Computed values

ZrAu3NaTe4 (space group #215)
functional: AM05+SOC
remark: doubtful: it includes the strain energy of another functional's geometry
formation energy per atom: -0.44 eV atom⁻¹